First-principles data

At the PBE level, the (0001) rhombohedral Sb surface (R-3m, rhombohedral) (t_film = 7.4 Å) shows an E_surf of 0.15 J/m². According to PBE, the (101) PtCuAl4 surface (P4/mmm, tetragonal) (t_film = 6.7 Å) has an E_surf of 1.15 J/m². At the PBEsol level, the (11-20) surface of Co2NiSi6 (P-3m1) (3.8 Å film) shows an E_surf of 1.79 J/m². At the LDA level, the (110) surface of CuAl4 (Immm) (9.0 Å film) shows an E_surf of 0.96 J/m². According to SevenNet-l3i5 (machine-learned potential), the (010) Ge2BiSbTe5 surface (Cm, monoclinic) (t_film = 6.1 Å) has an E_surf of 0.06 J/m². According to rSCAN, the (001) LiScO2 surface (P4_12_12, tetragonal) (t_film = 9.9 Å) (remark: doubtful: it includes the strain energy of another functional's geometry) has an E_surf of 1.35 J/m². According to PBE, the (010) Ta2NbN3 surface (Amm2, orthorhombic) (t_film = 7.3 Å) (remark: doubtful: it includes the strain energy of another functional's geometry) has an E_surf of 3.07 J/m². At the PET-OMat-S (machine-learned potential) level, the (11-20) Zn5S3Se2 surface (R3m, rhombohedral) (t_film = 7.9 Å) shows an E_surf of 0.32 J/m². At the PBEsol level, the (11-20) ReRu surface (R-3m, rhombohedral) (t_film = 8.1 Å) shows an E_surf of 3.29 J/m². According to LDA, the (100) Ni2Cu3 surface (C2/m, monoclinic) (t_film = 10.8 Å) (remark: doubtful: it includes the strain energy of another functional's geometry) has an E_surf of 2.58 J/m². According to PW91, the (010) surface of BaPSe3 (P21/c) (8.1 Å film) (remark: doubtful: it includes the strain energy of another functional's geometry) has an E_surf of 0.38 J/m². According to r2SCAN+D3(BJ), the (11-20) ScCu2GaO4 surface (P-3m1, trigonal) (t_film = 6.2 Å) has an E_surf of 1.25 J/m². According to PBEsol, the (0001) surface of Mo3InSe3 (P63/m) (11.2 Å film) has an E_surf of 1.03 J/m². At the AM05 level, the (010) Nb3AsP2 surface (Imm2, orthorhombic) (t_film = 10.1 Å) (remark: doubtful: it includes the strain energy of another functional's geometry) shows an E_surf of 2.68 J/m². Measurements on SiO2 (quartz, P3121) find a mean surface energy of 0.78 J/m² (powder). At the PBE level, the (0001) surface of α-quartz SiO2 (P3121) (10.9 Å film) (remark: doubtful: it includes the strain energy of another functional's geometry) shows an E_surf of 2.29 J/m². At the MACE-MPA-0 (machine-learned potential) level, the (100) β-GeTe surface (t_film = 17.9 Å) (remark: doubtful: the cells may differ in a second way, such as a distortion that only some of them made, so their differences needn't come from the stated change) shows an E_surf of 0.07 J/m².